Simulation summary

reaction SiH3N(CH3)2* → SiH2N(CH3)2* + H* on Si-terminated tetragonal MoSi2(112) precovered with 3.6 (Cp) per nm², 1.65 nm² cell; RPBE//rev-vdW-DF2 (remark: the layer rearranges into a higher form than its reference, and a lower one may exist; the search may have missed a lower arrangement of the layer); saddle-point energy with respect to the gaseous reactant 2.33 eV
adsorbate-free β-Ga$_2$O$_3$(010), N atom (in C4H12N2Si; bonded to 2 C and Si) of reacted SiH(NMe2)3 (split into C4H12N2Si (on Ga and O), H (on Ga) and C2H6N (on Ga)), coverage 0.73 per nm²; HSE06 ΔSCF on r2SCAN+rVV10 geometries (remark: not checked against measurements; the surface is metastable, as it has a lower form; other products may be lower); N 1s core-level shift (CLS) referenced to N with 2 C and one Si as bonded neighbors in the free tris(dimethylamino)silane (3DMAS) molecule 0.81 eV
adsorbed Ni monomer on fully F-capped Si(111) (one F per topmost Si); transition-state theory on PBEsol with r2SCAN+rVV10's prefactor (remark: the same calculation in r2SCAN+rVV10 missed its lab check on barriers; it lies within the top layers, so is no ordinary adatom; the saddle lies beneath the surface; an idealized termination; only a scale, as the barrier is under 3 kT); site-to-site jump frequency per path along the easiest direction at 400 °C 4.1e+11 s⁻¹
hexagonal La2O3 [P-3m1], Ge on La's site next to a vacancy of O, charge 0, spin 1/2, on the O site with 4 La at a mean 2.39 Å, about Cs symmetry, nucleus: La with 7 O at 2.34 to 2.94 Å, 3.89 Å from the atom with the most spin, mean of 2 alike; HSE06 (remark: this charge is never the stable one; the isotropic part lacks core polarization); ¹³⁹La A-tensor principal component (smallest in magnitude) 5.31 MHz; intermediate-magnitude principal value of the ¹³⁹La hyperfine tensor 5.49 MHz; largest-magnitude principal value of the ¹³⁹La hyperfine tensor 12.8 MHz